Calculated properties

PdBiTe (P2_13) by PET-OMAD-S (machine-learned potential) => formation energy -0.4 eV per atom
Sc3N2 (P-3m1) by r2SCAN-L => average DOS within approximately ±0.4 eV of the Fermi level 0.381 states/eV per atom
PdTe (R-3m), neutral H interstitial, 28-atom cell by rVV10 => average DOS within approximately ±0.4 eV of the Fermi level 0.552 states/eV per atom
Mn2Fe3Al4 (P-3m1) by DFT (PBEsol) => average DOS within approximately ±0.2 eV of the Fermi level 0.875 states/eV per atom, spin polarisation of the electronic states near the Fermi level -25.25 %, shear modulus (VRH average) 70.84 GPa, E_VRH 185.3 GPa, c11 311.1 GPa, c12 105.8 GPa
YTiPd6 (Pmm2) by DFT (r2SCAN) => a-axis lattice constant 4.502 Å, unit-cell edge length b 5.744 Å, lattice constant c 4.989 Å, density ρ 9.979 g cm⁻³, ⟨dNN⟩ 2.759 Å, mean separation ⟨d⟩ between palladium and its 12 closest neighbors 2.836 Å
BaMnPF (P4/nmm) by LDA+U => calculated band-gap energy 0.0 eV
(100) Sc2Zn2Al surface (P4/mbm), film 10.1 angstroms in thickness by AM05 => workfunction 2.6 eV
ordered Hf0.8Zr0.2C (I4/mmm), V_{Hf}× (site 2 of 2), 50-atom cell, μi = μi(pure element) by DFT (r2SCAN) => E_form 9.7 eV